Calculated properties

Crystal & Symmetry & System & Functional & Remark & Result \\
\hline
W & Pm-3n & Cl trapped at a vacancy, the lowest of the inequivalent W sites, Cl next to 8 W, including the vacancy's formation, Cl taken from Cl2 gas & r2SCAN+rVV10 on rescaled r2SCAN geometries & not checked against measurements & energy of solution ΔE_sol (ZPE not included) 4.39 eV; E_sol incl. r2SCAN ZPE 4.42 eV \\
aqueous conversion of [Pb(C2HO4)(H2O)2]⁺ (distorted seesaw, singlet, ligand bound by 2 carboxyl O, protonated at carboxyl O) to [Pb(C2HO4)(H2O)4]⁺ (square pyramidal, singlet, ligand bound by 1 carboxyl O, protonated at carboxyl O) & - & balanced by liquid water; ligand, in any protonation state: oxalate & PBE0-D3(BJ)/SMD//B3LYP-D4 with no outer waters & not checked against measurements & ΔG° at 25 °C 15.9 kJ mol⁻¹ \\
orthorhombic hafnium dioxide (HfO₂) & Pca2₁ & tantalum–magnesium defect pair (Ta_Hf–Mg_Hf), charge 0, spin 1/2, about C1 symmetry, nucleus: Ta with 7 O at 1.86 to 2.22 Å, part of the defect, 3.49 Å from the atom with the most spin & PBEsol on HSE06 geometries & this charge is never the stable one; the electron may be partly the host's own & local spin population from Voronoi analysis -0.001 electrons \\
the aqueous cleavage of the Si-Si bond of Si(OH)3-SiH2PH2 (a cluster model of phosphorus-doped silicon) by water & - & 3 further explicit waters, in pure water, associative path & PBE0-D3(BJ)/SMD//B3LYP-D4 & this method missed its lab check; in ωB97M-V/SMD it lies below a neighboring minimum, so is no barrier from that side & free energy of the Si–O bond-forming transition state TS1 relative to the isolated reactants at 25 °C 57.0 kJ mol⁻¹; relative free energy of TS3 (2 H transfers, 25 °C, isolated reactants = 0) 56.8 kJ mol⁻¹ \\
the reaction H2O2* → 2 OH* on Mo(110) precovered with 2.3 (EtCp) per nm² & - & 1.75 nm² cell & RPBE//rev-vdW-DF2 & no saddle, as the path falls straight to the products & energy at the proposed path's maximum minus that of the non-interacting adsorbed products 4.92 eV \\
non-crystalline In-Zn oxide of metal composition In:Zn = 1:2 & - & O atom (bonded to 3 In and 1 Zn at 1.98 to 2.18 Å), no defects, quench #3 & LAK on r2SCAN geometries & such values missed their lab check; a learned potential made the glass & ¹⁷O quadrupolar coupling constant C_Q -1.78 MHz \\
single Ti adatom at an A step (with a square microfacet) of Pd(111) & - & - & transition-state theory on PBEsol & the same calculation in r2SCAN+rVV10 missed its lab check on barriers; the adatom is metastable, as it's lower once it enters or rearranges the surface; the prefactor is assumed, and may be tenfold off & kex,down per path (T = 25 °C) 1.7e+08 s⁻¹; kex,down per path (T = 100 °C) 1.3e+09 s⁻¹; kex,down per path (T = 250 °C) 1.3e+10 s⁻¹; kex,down per path (T = 400 °C) 4.6e+10 s⁻¹ \\
wurtzite beryllium monoxide & P6₃mc & boron dopant on a beryllium site (B_Be), net magnetization 0 μB (q = -1), 1 μB (q = -2) & DD-r2SCAN & it has rearranged away from the named sites; one charge is never the lowest (negative U); one vibration describes it poorly; such barriers missed their lab check, and real ones can be far lower & classical e⁻ capture barrier (CCD curve crossing, q_initial = -1) 0.45 eV \\
tetragonal hafnium(IV) silicate (HfSiO₄) & I4₁/amd & rhodium dopant on a silicon site (Rh_Si) & HSE06 hybrid DFT & less sure for a partly filled d or f shell; a charge may not be stable; the host's gap may be too narrow & triple acceptor level (2-/3-) above Ev 5.79 eV; triple acceptor level (2-/3-) below Ec 1.46 eV; transition level (3-/4-) above Ev 5.84 eV; transition level (3-/4-) below Ec 1.41 eV \\
gaseous MoCl5(py) & - & name: pentachloro(pyridine)molybdenum & binary-encounter-Bethe (BEB) theory on G0W0 levels//ωB97X-D3(BJ) & not checked against measurements & electron-impact TICS at 10 eV 0.0695 Å²; electron-impact TICS at 12 eV 1.45 Å²; electron-impact TICS at 15 eV 6.13 Å²; electron-impact TICS at 20 eV 14.5 Å²; electron-impact TICS at 30 eV 25.8 Å²; electron-impact TICS at 50 eV 34.6 Å² \\
clean Ge(111)-2×2 with adatoms & - & neutral S atom on Ge's site, 1.66 nm² cell & rev-vdW-DF2//r2SCAN+rVV10 & r2SCAN+rVV10 missed its lab check; includes a rearrangement of the surface & E_seg, 6th atomic layer → surface-layer site below an adatom, negative if favorable -1.42 eV; E_seg (layer 6 → layer 2), negative if favorable -1.53 eV \\
a single Cu adatom on Co(0001) with a quarter monolayer of Cl & - & - & RPBE & not checked against measurements; the search for paths was incomplete; a lower site may have been missed; the adatom is metastable, as it's lower once it enters or rearranges the surface; it may sink or react before it hops; the added element's arrangement is assumed & adatom migration barrier for hopping in the most favourable direction 0.133 eV \\
NiF₂(110) & - & reaction NiH2* → Ni vacancy + NiH2(g) at a top Ni atom (originally bonded to 5 F), A = 1.20 nm² per surface cell & rev-vdW-DF2//r2SCAN+rVV10 & not checked against measurements; another spin state is close in energy; its electronic state is in doubt & desorption energy of the etching product 4.64 eV \\
trigonal Al₃Ni₂ & P3̄m1 & boron hopping between interstitial positions, host Ni pushed off its site and replaced by B in the relaxed initial state & RPBE on rescaled r2SCAN geometries & not checked against measurements; the lowest interstitial has a host atom off its site, which may take a high barrier to reach; in the undisturbed crystal it would dissolve less, bind to vacancies more strongly and perhaps move faster; reaching this path from the most stable site may cost more & migration energy Em within the (001) plane excluding ZPE 0.66 eV; ZPE-corrected (001) in-plane migration barrier (ZPE from r2SCAN) 0.66 eV \\
organosilicate glass (SiCOH) with 25% of the bridging O atoms replaced by CH₂ (Si₃₂C₁₆O₄₈H₃₂ supercell) & - & reaction Si-C + HBr → Si-Br + H-C of one molecule with one Si-C bond, at one 1.87 Å bond picked for a low product, with the attacked Si bonded to 2 O and 2 C, and the leaving C to 2 H and 2 Si at angles of 103°, 114° and 116° to the bond, in the product & r2SCAN+rVV10 & the glass is a bond-switching model & d(Si–C) between the attacked and leaving atoms 3.65 angstrom; r(Si_attacked–Br_molecule) 2.22 angstrom; Br(molecule)–H(transferred) distance 5.69 angstrom; distance between the leaving C and the transferred H 1.09 angstrom \\
Hf₀.₅Zr₀.₅O₂:Ga (Pca2₁, 12.5% cation-site substitution, 3.12% of O sites vacant for charge balance) & - & polar-phase (111) in-plane lattice, ε∥ = +2%, this phase in its lowest-energy epitaxial orientation, single quasirandom Hf₁₄Zr₁₄Ga₄O₆₂ supercell & DFT (PBEsol) & not checked against measurements; the best-oriented polar phase is strongly distorted & shortest cell edge in the pseudocubic setting 5.043 angstrom; median of the three pseudocubic lattice parameters 5.105 angstrom; longest edge of the pseudocubic cell 5.269 angstrom \\
bare cubic TaN(100), distorted & - & Cl atom (in Cl2In; bonded to In, and to Ta of the surface; one of 2 alike) of reacted InCl3 (split into Cl2In (on Ta) and Cl (on Ta)), coverage 0.65 per nm² & PBEsol ΔSCF on r2SCAN+rVV10 geometries & not checked against measurements; the thin slab distorts; the surface is metastable, as it has a lower form; the slab is probably too thin, so it may be 0.4 eV off; other products may be lower & Cl 2p3/2 BE shift (after adding the work function of the surface without adsorbates, reference: Cl attached to In in InCl₃ vapor) -3.74 eV \\
the gas-phase ligand exchange MoOCl3 + Zn(C2H5)2 → MoO(C2H5)Cl2 + Zn(C2H5)Cl & - & - & ωB97X-D3(BJ) & - & reaction entropy change ΔS at 298 K and a pressure of 1 bar -9.6 J/(mol K); ΔZPVE from reactants to products 2.3 kJ mol⁻¹ \\
non-crystalline In-Ga oxide of metal composition In:Ga = 1:2 & - & O atom (bonded to 3 Ga; 2.92 Å from the defect) at an O vacancy (charge 0; the missing O was bonded to 3 Ga; nearest metals Ga at 1.6 Å, Ga at 1.7 Å, Ga at 2.3 Å, Ga at 2.9 Å and Ga at 3.1 Å) & LAK on r2SCAN geometries & such values missed their lab check; a learned potential made the glass & ¹⁷O quadrupolar coupling constant C_Q 4.63 MHz \\
short-circuited TiN(111)/ZrO₂(001)/TiN(111) capacitor with a polar Pca2_1 film and Ti-terminated electrodes & - & 8 cation planes thick, rock-salt TiN strained to fit the film, abrupt single-domain model, polarization counted from cubic fluorite, with 1/2 O added and 1/2 H added for each outermost cation at its top interface, polarized toward the top interface & TASK on r2SCAN+rVV10 geometries & not checked against measurements; a band edge is near the Fermi level in r2SCAN+rVV10, so carriers may spill into the film in the reference capacitor; electrons in the film probably pin an interface's barrier in the reference capacitor & top-contact Schottky barrier for electrons minus that of the stoichiometric contact 0.61 eV \\
short-circuited capacitor of tetragonal P4mm KNbO₃(001) with VN(001) electrodes & - & 17 cation planes thick, ending in KO, rock-salt VN strained to fit the film, started as one domain, polarity named as it started, at the interface that the polarization points away from & r2SCAN+rVV10 & not checked against measurements; the film split into two opposed domains, so its polarization and field are only means & areal density of contacts between oxygen in the film and vanadium in the electrode 6.3 per nm²; minimum distance between O in the film and V in the electrode 1.69 angstrom; average O(film)–V(electrode) contact distance 1.69 angstrom; areal density of contacts between potassium in the film and vanadium in the electrode 31.7 per nm²; minimum distance between K in the film and V in the electrode 2.99 angstrom; average K(film)–V(electrode) contact distance 3.45 angstrom \\
the aqueous cleavage of the Si-N bond of SiCl(OH)2-NHSiH3 (a cluster model of nitride with leftover Cl) by two HF & - & 3 further explicit waters, etchant at 1 mol/L, its parts already together, associative path & ωB97M-V/SMD//B3LYP-D4 & this method missed its lab check; ωB97M-V's Si-N barriers are far below those from measured etch rates & free energy of activation ΔG_act (25 °C, max. rise from reactants or any prior minimum) 48.2 kJ mol⁻¹; log10 of the per-bond transition state theory rate in s⁻¹ at 25 °C with 1 M preformed etchant complex 4.4 \\
wurtzite AlN & P63mc & Ge on Al's site next to Zn on Al's site, charge -1, spin 1/2, about C1 symmetry, nucleus: N with 3 Al at 1.87 to 1.89 Å and 1 Ge at 1.99 Å, 1.99 Å from the atom with the most spin & PBEsol on HSE06 geometries & this charge is never the stable one & a_iso(¹⁴N) 70.5 MHz; axial part b of the ¹⁴N hyperfine interaction (A∥ = a_iso + 2b) 5.53 MHz; CQ(¹⁴N) 1.50 MHz; local spin population from Voronoi analysis 0.132 electrons \\
gas-phase dissociative electron attachment e⁻ + Y(NH2)(NEtMe)2 → Y(NH2)(NEtMe) + NEtMe⁻ & - & - & B2GP-PLYP-D3(BJ)//ωB97X-D3(BJ) & not checked against measurements & 0 K thermochemical threshold energy 3.03 eV \\